DFT results

| Crystal | Symmetry | System | Theory | Remark | Result |
|---|---|---|---|---|---|
| Ta5TiC3 | P3m1, trigonal | - | AM05 | doubtful: it includes the strain energy of another functional's geometry | formation enthalpy -0.65 eV/atom |
| MgZn2S2Te | P3m1 | - | DFT-LDA | - | atomic volume 22.8 Å³/atom |
| SnSi3CGe3 | R3m | - | GGA-PBEsol | without LO-TO splitting | maximum zone-center phonon frequency (no LO-TO splitting) 720 cm^-1 |
| Nb2Au3 | Fmmm | - | HISS | - | atomic volume 17.3 Å³/atom |
| CsIF | I4/mmm, tetragonal | - | SG4 | without LO-TO splitting | maximum zone-center phonon frequency (no LO-TO splitting) 252 cm^-1 |
| BaSeSO6 | R3 | +1.6% biaxial strain in the (0001) plane | HSE12s | - | theoretical E_gap 5.82 eV |
| CrFe2ScN | P4/mmm | - | HSE06 hybrid DFT | doubtful | formation enthalpy -0.13 eV/atom |
| CoRh2Ni | I-4m2, tetragonal | cell parameters taken from CoRh2Pt | rMS-RPBEl | - | density of states within about 0.2 eV of the Fermi energy 1.326 states/eV per atom; average Fermi velocity 2.232 10⁵ m/s; degree of spin polarisation around E_F -12.65 %; maximum local spin moment 2.195 Bohr magnetons |